Simulation summary

At the r2SCAN meta-GGA level, HfTi5Pt6 [Cmmm] shows an average QTAIM atomic volume of Hf of 12.6 Å3, an average QTAIM atomic volume of Ti of 9.9 Å3 and an average QTAIM atomic volume of Pt of 21.2 Å3.
According to r2SCAN meta-GGA, Au8Mn [I4/mmm] has an average QTAIM atomic volume of Mn of 11.0 Å3 and an average QTAIM atomic volume of Au of 18.1 Å3.
At the r2SCAN meta-GGA level, Ag5Ge [Cmmm] shows an average QTAIM atomic volume of Ag of 17.2 Å3 and an average QTAIM atomic volume of Ge of 17.8 Å3.
At the r2SCAN+rVV10 level, C12H20N2O5 [P-1] shows an average QTAIM atomic volume of C of 8.1 Å3, an average QTAIM atomic volume of H of 4.8 Å3, an average QTAIM atomic volume of O of 16.9 Å3 and an average QTAIM atomic volume of N of 12.8 Å3.
At the r2SCAN meta-GGA level, IrFe2Si [Immm] shows an average QTAIM atomic volume of Fe of 10.5 Å3, an average QTAIM atomic volume of Ir of 18.1 Å3 and an average QTAIM atomic volume of Si of 10.3 Å3.
At the r2SCAN+rVV10 level, C13H14FNO2S2Si [P-1] shows an average QTAIM atomic volume of F of 15.4 Å3.
According to r2SCAN meta-GGA, Li2KAs [Pmmn] has an average QTAIM atomic volume of K of 25.1 Å3, an average QTAIM atomic volume of Li of 4.2 Å3 and an average QTAIM atomic volume of As of 59.6 Å3.
At the r2SCAN+rVV10 level, PdGeTeS2 [C2/m] shows an average QTAIM atomic volume of Pd of 20.7 Å3, an average QTAIM atomic volume of Ge of 14.9 Å3, an average QTAIM atomic volume of Te of 31.4 Å3 and an average QTAIM atomic volume of S of 27.1 Å3.